Q: What does GGA-PBEsol give for the (11-20) surface of MoSiC2 [R3m] (6.2 Å film)?
A: The work function is 4.68 eV.

Task: estimate the MACE-MPA-0 (machine-learned potential) result for monoclinic Bi₂Sb₂As₃P [Cm].
Answer: volume 27.8 Å³ per atom